Q: What does r2SCAN+U give for CoMn2O5 (space group P-1)?
A: The formation energy from the elements is -1.73 eV/atom.

Task: estimate the r²SCAN result for Nb2B3S (space group P-3m1, #164).
Answer: net magnetization 0.00 μB per atom